First-principles data

LaYSiN₂O₂ (space group P3m1)
functional: SevenNet-0 (machine-learned potential)
remark: without LO-TO splitting
highest Γ-point phonon frequency: 1100 cm-1

Li₂CaY₃S₆ (space group C2/m)
functional: HSE06
E_form: -2.13 eV/atom

V₂Nb₂Ge₃ (space group R-3m), at the lattice parameters of Ti₂Nb₂Ge₃
functional: r²SCAN
density of states within about 0.2 eV of the Fermi energy: 0.742 states/eV per atom
spin polarization around the Fermi energy: 34.57 %
maximum site-projected spin moment: 1.823 μB

YSc₂In₂N₅ (space group I4/mmm)
functional: PET-OMat-S (machine-learned potential)
stiffness matrix element C44: 111.3 GPa
Poisson's ratio (Voigt–Reuss–Hill average): 0.231
polycrystalline longitudinal elastic wave velocity v_l: 7.054 km/s
polycrystalline transverse sound velocity: 4.174 km/s
elastic-constant Debye temperature T_D: 587.4 K

rorisite (CaFCl), (001) biaxial strain, ε = +2.4%
functional: evGW@r2SCAN
theoretical lowest direct bandgap: 10.08 eV

MgCdHg₄S₂Se₄ (space group P1)
functional: PBEsol
theoretical electronic band gap: 0.00 eV

YScSe (space group P4/nmm), at the lattice parameters of YScTe
functional: PBEsol
density of states within about 0.2 eV of the Fermi energy: 1.029 states/eV per atom
VRH shear modulus G: 27.52 GPa
aggregate Young's modulus Y (VRH): 66.89 GPa
stiffness matrix element C11: 64.58 GPa
stiffness matrix element C12: 35.58 GPa
stiffness matrix element C13: 19.03 GPa

RbKAgAs (space group P2₁/m)
functional: HSE06
volume per atom: 32.1 Å3/atom

Cs₄CdZnGe₂ (space group C2/m)
functional: PBEsol
remark: doubtful: the gap is so narrow that the bands may be inverted
directional harmonic mean hole mass ⟨1/m_h*⟩⁻¹: 0.418 mₑ

La₂Te₂S (space group R-3m), +3% (0001) biaxial strain, out-of-plane dimension fixed
functional: TASK
directional harmonic mean hole mass ⟨1/m_h*⟩⁻¹: 1.503 mₑ

In₂HfSiO₇ (space group Cm), uniaxially strained by +1.6% along [001]
functional: DD-r2SCANH
theoretical electronic band gap: 5.73 eV

FeIr₃Ga₂ (space group P4/mmm), (110) biaxial strain, ε = +2%
functional: SevenNet-0 (machine-learned potential)
strain energy per atom: 8.195 meV per atom
average in-plane normal stress (+ tensile, − compressive): 4.375 GPa

SnPSe (space group Immm)
functional: PET-OMat-S (machine-learned potential)
volume per atom: 29.0 Å3/atom

XeF₂ (space group I4/mmm), uniaxially strained by +0.75% along [001]
functional: r2SCAN+D3(BJ)
conduction-band effective mass: 1.52 mₑ

Ca₂Rh (space group Fm-3m)
functional: HSE06
volume per atom: 27.7 Å3/atom

PbF₄ (space group C2/c)
functional: vdW-DF-C09
remark: doubtful: it includes the strain energy of another functional's geometry
E_form: -1.88 eV/atom
experimental value: PbF4 (I4/mmm): formation enthalpy = -1.928 eV/atom (single crystal, 298 K)

monoclinic FeNbO4 (space group P2/c), -2% biaxial strain in the (001) plane
functional: mBJ
maximum site-projected spin moment: 4.157 μB

Cu₃Bi (space group I4/mmm)
functional: LDA
density of states within about 0.2 eV of the Fermi energy: 0.325 states/eV per atom
average band velocity magnitude at E_F: 9.125 10⁵ m/s

MgHgSn₂As₄ (space group I-4)
functional: r²SCAN
lattice parameter a: 6.120 angstrom
c: 11.98 angstrom
density: 5.639 g/cc
average nearest-neighbor distance ⟨d_NN⟩: 2.623 angstrom

V₃Co (space group Pm-3n), (110) biaxial strain, ε = +2%
functional: HISS
volume per atom: 12.2 Å3/atom

Sr₂TeSe₂ (space group I4/mmm), under 1 GPa pressure
functional: AM05
volume per atom: 29.4 Å3/atom

CdS (space group R3m), uniaxially strained by +3% along [1-100]
functional: LDA
directional harmonic mean hole mass ⟨1/m_h*⟩⁻¹: 0.321 mₑ
strain energy per atom: 3.408 meV per atom
uniaxial stress (tension positive): 1.596 GPa
experimental value: unstrained CdS (wurtzite, P63mc): hole mass = 0.8 m_e

WCr2PtC (space group P4/mmm)
functional: HSE03
net magnetization: 0.00 μB per atom

HfCuGa2 (space group Cmcm), at 4 GPa
functional: PET-MAD-S 1.6 (machine-learned potential)
volume per atom: 15.2 Å3/atom